AuIn3P2Te2 (space group P-4m2) by PBEsol => heat of formation -0.2 eV atom⁻¹
Al2LiAgO4 (space group P-6m2) by SevenNet-l3i5 (machine-learned potential) => heat of formation -2.3 eV atom⁻¹
K4NiPdTe4 (space group C2/m) by HSE06 => heat of formation -0.9 eV atom⁻¹
C7H5IO2 (space group P21) by MS-PBEl (remark: doubtful: it includes the strain energy of another functional's geometry) => heat of formation -0.2 eV atom⁻¹